Within DD-PBE0, Si self-diffusion along the Σ7 (321)[-111] symmetric tilt grain boundary in diamond-cubic Si (charge state of the defect: 0) (remark: not checked against measurements; not relaxed in its magnetic state) is found to have a minimum activation energy over directions, referenced to bulk diffusion of -1.26 eV.